DFT results

HSE06+D3(BJ) gives a sheet of CuAsO2 in P-1 (1 layer) a CBM effective mass of 1.42 m₀.

r2SCAN+D4 gives an ultrathin sheet of rhombohedral In2S2Se in R-3m, no. 166 (1-layer) a CBM effective mass of 0.25 m₀.

r2SCAN+rVV10 predicts that monoclinic tin zirconium fluoride (Sn2ZrF8) in C2/m, no. 12 (remark: doubtful) has a CBM effective mass of 1.13 m₀.

rVV10 gives a sheet of ZnS2C2O6F6 in R-3 (2 layers) a CBM effective mass of 0.99 m₀.